Simulation summary

The reaction O-H* + Ni(EtCp)2 → O-Ni(EtCp)* + EtCpH (first ligand exchange) on α-cristobalite SiO$_2$(101) with 4.9 single Si-OH groups per nm² (slab model with a 1.63 nm² lateral cell) was studied in RPBE//r2SCAN+rVV10 (remark: not checked against measurements), where its reactant adsorption energy (negative if bound) equals 0.35 eV, its reaction energy with both reactants and products at infinite separation equals 0.36 eV, its overall reaction energy at the best site found, separated reactants to separated products equals 0.70 eV, its reaction energy from separated reactants to adsorbed products, before desorption equals 1.26 eV and its desorption energy E$_{des}$ (gaseous product) equals -0.90 eV.